| Crystal | Symmetry | Theory | Result | observed |
|---|---|---|---|---|
| CdPb$_{3}$Te$_{4}$ | Pm-3m, cubic | HSE06 with spin-orbit coupling | decrease in the HSE06 bandgap on including SOC 0.00 eV | - |
| BaSrZn2O4 | Amm2 | r²SCAN | net magnetic moment μ 0.00 μ_B/atom | - |
| CoHfLiSn | F-43m, cubic | r2SCAN+rVV10 | computed smallest valence-to-conduction band separation at the same k-point 1.88 eV | - |
| GaS | C2/m, monoclinic | r2SCAN, of the electrons alone | real part of the refractive index 2.505; double refraction 0.459 | GaS (P63/mmc): refractive index 2.715 (at 633 nm) |
| HfO$_{4}$Ra$_{2}$ | I4/mmm, tetragonal | HSE | average volume per atom 17.6 A^3/atom | - |
| Ca3PbSn2 | P4/mmm | r2SCAN, from the optical spectrum | intraband plasma frequency 5.99 eV | - |
| ErMg$_{3}$ | Pm-3m, cubic | GGA-PBEsol | direction-averaged CLTE (PBEsol, full QHA, T = 300 K) 18.3 10⁻⁶/K; PBEsol percentage of the other modes' thermal expansion cancelled at 300 K by phonons that stiffen on expansion 0.0 % | - |
| TlAuCl4 | I41/a | r2SCAN+rVV10 | ΔH$_{f}$ -0.74 eV atom⁻¹ | - |
| rock salt AgCl | - | HSE | computed smallest valence-to-conduction band separation at the same k-point 4.61 eV | smallest direct gap 5.15 eV (single crystal, direct transition at zone centre) |
| Ba$_{3}$Cu$_{2}$Te | P3m1, trigonal | r²SCAN | density 4.72 g cm⁻³; ΔE vs. competing phases 88 meV/atom; crystal binding energy relative to isolated atoms 3.34 eV atom⁻¹; DOS at the Fermi level 0.50 per eV per atom | - |
| Br$_{4}$EuSn | R-3m, rhombohedral | r2SCAN+rVV10, calibrated | tin-119 chemical isomer shift 4.26 mm/s | - |
| Lu$_{2}$O$_{2}$Sn | I4/mmm, tetragonal | r2SCAN+rVV10 | width of the transparency window above the lowest plasmon 0.33 eV; width of the energy window where the principal components of Re ε differ in sign 2.00 eV; C*$_{ab}$ 43; color coordinate L* 72; colour coordinate a* 21; CIELAB yellow-blue coordinate b* 38 | - |